DFT results

MnP-type CrP (Pnma), (100) surface, 10.7 Å film
functional: PET-OMat-S (machine-learned potential)
surface energy σ: 2.49 J/m^2